First-principles data

Compound	Symmetry	Method	Remark	Theoretical band gap [eV]
Cs3La2NpTe6	No. 12	r2SCAN+rVV10	-	1.19
CsSm(SeO3)2	No. 15	r²SCAN	4f levels left out	4.48
CaMgIn2Cl6	R-3	r2SCAN+rVV10	-	3.84
Zr2Ni6Rh	No. 12	r²SCAN	-	0.00
RbKZn2BiAs	No. 156	HSE	-	0.00
LaAuAl5	No. 123	r²SCAN	-	0.00
K2SrCeSe4	No. 10	r2SCAN+rVV10	-	0.90
TiCrIrGa	No. 216	HSE	-	0.00